Computed values

gaseous LaCl3, name: lanthanum trichloride | r2SCAN-D4//ωB97X-D3(BJ) (remark: not checked against measurements) | adiabatic ionization potential 9.87 eV | vertical EA 1.42 eV | adiabatic electron affinity (EA_a) 1.49 eV | vertical detachment energy of the anion 1.62 eV
gaseous WCl4(C2H4), name: tetrachloro(ethylene)tungsten | ωB97M-V//ωB97X-D3(BJ) (remark: not checked against measurements; a ground state's spin is unsure) | adiabatic ionization potential 7.97 eV
gaseous BF(NH2)2, name: diaminofluoroborane | r2SCAN-D4//ωB97X-D3(BJ) (remark: not checked against measurements) | adiabatic ionization potential 9.26 eV
gaseous IrCl(PF3), name: chloro(trifluorophosphine)iridium | ωB97M-V//ωB97X-D3(BJ) (remark: not checked against measurements) | adiabatic ionization potential 8.84 eV | vertical EA 3.04 eV | adiabatic electron affinity (EA_a) 3.33 eV | vertical detachment energy of the anion 3.61 eV
gaseous CH3CHCH2CH3 | ωB97M-V//ωB97X-D3(BJ) (remark: not checked against measurements) | adiabatic ionization potential 7.09 eV
gaseous Sc(NHMe)2, name: bis(methylamido)scandium | ωB97M-V//ωB97X-D3(BJ) (remark: not checked against measurements) | adiabatic ionization potential 5.45 eV
gaseous OsI4, name: osmium tetraiodide | PBE0-D3(BJ)//ωB97X-D3(BJ) (remark: not checked against measurements; the ion may have a lower form) | adiabatic ionization potential 7.96 eV
gaseous ScH, name: scandium monohydride | ωB97M-V//ωB97X-D3(BJ) (remark: not checked against measurements; a ground state's spin is unsure; spin-contaminated) | adiabatic ionization potential 6.22 eV | vertical EA 0.52 eV | adiabatic electron affinity (EA_a) 0.63 eV